DFT results

Formula & Symmetry & Method & Result \\
\hline
RbKAgI3 & P21/m & r2SCAN+rVV10 & formation energy -1.21 eV per atom \\
Ca2Ni3B6 & Cmmm & DFT (r2SCAN) & absorption of a small sphere in water (400 to 700 nm) 20 μm²/μm³; absorption of a small sphere in water (700 to 1350 nm) 4.6 μm²/μm³ \\
Fe$_{8}$ZrSc$_{3}$ & R3m, no. 160 & DFT (r2SCAN) & magnetic moment 1.14 μB per atom \\
C16H15N3S2 & P-1 & r2SCAN+rVV10 & hole mass (at 18° from [1−11]) 2.2 m_e; hole mass (at 14° from b) 32 m_e; hole mass (at 35° from the normal to the bc plane) 40 m_e \\
AlAgK$_{2}$As$_{2}$ & Ibam, no. 72 & r2SCAN+rVV10 & electron effective mass 0.17 electron masses \\
Cu$_{2}$MgYSi$_{2}$ & P$\bar{3}$m1, no. 164 & DFT (r2SCAN) & highest NQR line (Cu) 9.55 MHz; field gradient Vzz (Si) 3.22 ×10²¹ V/m²; field gradient's asymmetry (Si) 0.00 \\
CoBa$_{2}$TeO$_{6}$ & Fm$\bar{3}$m, no. 225 & r2SCAN+U & field gradient Vzz (Ba) 0.34 ×10²¹ V/m²; field gradient's asymmetry (Ba) 0.06; quadrupole coupling size (Ba) 1.96 MHz; highest NQR line (Ba) 0.979 MHz; field gradient Vzz (Co) 7.92 ×10²¹ V/m²; field gradient's asymmetry (Co) 0.01 \\
SrRuSbO6 & P312 & DFT (r2SCAN) & magnetic moment 0.00 μB per atom \\